Simulation summary

AlInS$_3$ (#161) by DFT-LDA => volume 18.9 Å³ per atom